DFT results

| Formula | Symmetry | Case | Method | WF [eV] |
|---|---|---|---|---|
| Ag2K3F7 | Ccce | (110) slab, F termination above F, K and F | r²SCAN | 5.86 |
| Ga5Fe | I4/mcm | (110) slab, Ga termination above FeGa | r²SCAN | 4.24 |